DFT results

Formula, Symmetry, Theory, Result, observed
ordered In0.5Ga0.5As, Pna2_1, r2SCAN, crystal density 5.45 g/cc; energy above the lowest-energy combination of other phases 17 meV atom⁻¹; E_coh 3.14 eV per atom, -
InMo8Na, P4/nmm, r2SCAN+rVV10, crystal density 8.61 g/cc; energy above the lowest-energy combination of other phases 82 meV atom⁻¹; E_coh 5.15 eV per atom; density of states at the Fermi energy 0.67 per eV per atom, -
W2Y2LaN7, Cmc2_1, r2SCAN, crystal density 8.13 g/cc; E_coh 6.45 eV per atom, -
CaN9, P-1, r2SCAN, crystal density 1.54 g/cc; energy above the lowest-energy combination of other phases 53 meV atom⁻¹; E_coh 4.67 eV per atom; density of states at the Fermi energy 0.43 per eV per atom, -
MnPd15Se32, P1, r2SCAN+rVV10, crystal density 6.66 g/cc; energy above the lowest-energy combination of other phases 26 meV atom⁻¹; E_coh 3.58 eV per atom; density of states at the Fermi energy 0.07 per eV per atom, -
VSi2O6, P-1, r2SCAN+U, crystal density 3.31 g/cc; energy above the lowest-energy combination of other phases 60 meV atom⁻¹, -
CoRb2Te3O12, P-1, r2SCAN+U, crystal density 4.60 g/cc; energy above the lowest-energy combination of other phases -32 meV atom⁻¹, -
Pt2Zr4C3, P-3m1, r2SCAN, crystal density 9.74 g/cc; energy above the lowest-energy combination of other phases 191 meV atom⁻¹; E_coh 7.19 eV per atom; density of states at the Fermi energy 0.41 per eV per atom, -
ThLa2, I4/mmm, r2SCAN+rVV10, crystal density 8.21 g/cc; energy above the lowest-energy combination of other phases 0 meV atom⁻¹; E_coh 4.94 eV per atom; density of states at the Fermi energy 0.96 per eV per atom, -
Li3Sr2AgTe4, P-3m1, r2SCAN+rVV10, crystal density 4.74 g/cc; energy above the lowest-energy combination of other phases 6 meV atom⁻¹; E_coh 3.55 eV per atom, -
Cu2SiTe3, I-4m2, r2SCAN, crystal density 5.66 g/cc; energy above the lowest-energy combination of other phases 133 meV atom⁻¹; E_coh 3.21 eV per atom; density of states at the Fermi energy 0.46 per eV per atom, Cu2SiTe3 (phase not stated): density = 5.69 g/cm³ (300 K)
Ti3NaO2N2, R-3m, r2SCAN, crystal density 4.72 g/cc; energy above the lowest-energy combination of other phases 13 meV atom⁻¹; E_coh 6.14 eV per atom; density of states at the Fermi energy 0.38 per eV per atom, -
LuHf2IrGeAs, Pmmn, r2SCAN, crystal density 12.25 g/cc; energy above the lowest-energy combination of other phases 85 meV atom⁻¹; E_coh 6.24 eV per atom; density of states at the Fermi energy 0.38 per eV per atom, -
W3Hf5O19, P-1, r2SCAN, crystal density 8.94 g/cc; energy above the lowest-energy combination of other phases 33 meV atom⁻¹; E_coh 7.17 eV per atom, -
Sn2RbGe3, C2/m, r2SCAN, crystal density 5.44 g/cc; E_coh 3.20 eV per atom; density of states at the Fermi energy 0.216 per eV per atom, -
strontium metasilicate, C2/c, r2SCAN, crystal density 3.94 g/cc; E_coh 6.19 eV per atom, "SrSiO3 (monoclinic, C2/c): density = 3.65 g/cm³"